Calculated properties

| compound | system | functional | remark | result |
|---|---|---|---|---|
| isolated neutral Ne–W diatomic system | ΔE = E<sub>pair</sub> − ΣE_atom, lowest electronic state identified | scalar-relativistic r²SCAN | not checked against measurements | energy relative to the separated atoms at R = 0.6 Å 586.8 eV; energy relative to the separated atoms at R = 0.7 Å 330.9 eV |
| the reactant complex of the gas-phase reaction Si(CH3)2(N(CH3)2)2 + SiH3NHSiH3 → Si(CH3)2(N(CH3)2)(N(SiH3)2) + HN(CH3)2 | singlet; second reactant: a molecular model of an imide bridge; surface modeled: silicon nitride | ωB97X-D3(BJ) | - | interatomic distance R(Si-N) for the bond cleaved during the reaction 1.75 angstrom; Mayer bond order (MBO) of the Si–N bond cleaved during the reaction 0.95; interatomic distance R(H-N) for the bond cleaved during the reaction 1.02 angstrom; Mayer bond order (MBO) of the H–N bond cleaved during the reaction 0.84; Si-N bond distance (bond that forms during the reaction) 3.98 angstrom; Si-N Mayer bond order (bond formed by the reaction) 0.00 |